Calculated properties

- TiTaSb in I4/mmm, neutral Ta_Ti, 30-atom supercell, elemental reference states: PET-MAD-S 1.6 (machine-learned potential) formation energy E_f 1.3 eV
- Hf₂SnS₅Te in P3m1, neutral Teᵢ, calculated in a cell of 36 atoms: HISS (remark: doubtful) density of states N(E) averaged over approximately E_F ± 0.4 eV 0.058 states/eV per atom
- Na₅Co₂S₄Br in I4mm, neutral Va_Na (14-fold site), 36-atom supercell, elemental reference states: MACE-MPA-0 (machine-learned potential) formation energy E_f 1.6 eV
- BeCdHg3S5 in P1: SevenNet-0 (machine-learned potential) K_0 53 GPa
- ordered Ga₂S₁.₅Te₁.₅ in Cm, 2D sheet, 1 ML: DFT-LDA density of states N(E) averaged over approximately E_F ± 0.2 eV 0.143 states/eV per atom
- FeCo₂Pt(100) in I4̄m2, 5.4 Å thick film: r2SCAN meta-GGA calculated bandgap 0.0 eV
- BaV₂O₆ (barium metavanadate) in P2₁/c, (010) facet, 5.3 Å thick film: r2SCAN meta-GGA surface energy 0.6 J/m²
- ZnCu₃S₄ in P4̄3m: HSE06 hybrid DFT density of states N(E) averaged over approximately E_F ± 0.4 eV 0.557 states/eV per atom
- GaAl₃BAs₅(100) in Imm2, 5.8 Å thick film: HSE06 hybrid DFT calculated bandgap 0.0 eV
- Pb₃SnS₄ in P1̄, neutral Pb_Sn, 32-atom supercell, elemental reference states: PET-OMAD-S (machine-learned potential) formation energy E_f -0.2 eV
- Ca₂Pt₃ZnSi₄ in P4̄m2, neutral Zn_Si (site 3 of 3), calculated in a cell of 40 atoms: r2SCAN meta-GGA avg. 1NN radial relaxation around the defect (+ outward, − inward) 0.126 Å, maximum host-atom displacement Δr_max 0.188 Å
- Pb₅CdS₆ in P3̄m1: HSE06 hybrid DFT calculated max. energy gap near E_F 0.974 eV, calculated E_LUMO − E_HOMO 0.974 eV
- TiMnCu₄Ga₂ in P4/mmm, Hf_Ti, 1 of 4 replaced: WC density of states N(E) averaged over approximately E_F ± 0.4 eV 0.363 states/eV per atom, spin polarization P close to the Fermi level 7.30 %, total magnetic moment per cell 15.43 μB, maximum local spin moment 3.730 μB
- Ag₃Sn(101̄0) in P6₃/mmc, 10.3 Å thick film: rev-vdW-DF2 (remark: doubtful: it includes the strain energy of another functional's geometry) surface energy 0.8 J/m²
- IrAlF₆(101̄0) in R3̄, 7.1 Å thick film: HSE06 hybrid DFT calculated bandgap 2.3 eV
- Ba₂Ta₂O₇ in Cmcm, Cs_Ba (12-fold site), 1 of 8 replaced: DFT (PBEsol) (remark: doubtful: the moment doesn't fit the electron count, so bands are partly filled on this k-mesh) total magnetic moment per cell 0.569 μB, maximum local spin moment 0.042 μB
- ScPd₅S in P4/mmm, neutral Va_Pd (11-fold site), 28-atom supercell, elemental reference states: r2SCAN meta-GGA formation energy E_f 1.0 eV
- NbRhCoGa in F4̄3m: DFT (PBEsol) net magnetic moment μ 0.5 μB/atom
- ordered Mg₀.₂₅Hg₀.₇₅Se₀.₂₅Te₀.₇₅(112̄0) in R3m, 6.8 Å thick film: r2SCAN meta-GGA surface energy 0.2 J/m²
- SrAuSi in P6₃/mmc: r²SCAN+SOC (remark: doubtful) density of states N(E) averaged over approximately E_F ± 0.4 eV 0.589 states/eV per atom
- Ta₄CoSi in I422: r2SCAN meta-GGA enthalpy of formation -0.4 eV per atom
- Ba₂AlSiP(010) in P2₁/m, 4.3 Å thick film: r2SCAN meta-GGA surface energy 0.5 J/m²
- SrMnNiGe2 in I-4m2: DFT (PBEsol) unit-cell parameter a 4.126 Å, unit-cell parameter c 10.48 Å, crystal density 6.449 g/cm^3, mean nearest-neighbour distance 2.566 Å, shortest nearest-neighbor distance 2.399 Å
- CuCo2Te4 in I41/amd, P substituting for Te, 1 in 16: HSE06 hybrid DFT density of states N(E) averaged over approximately E_F ± 0.4 eV 0.254 states/eV per atom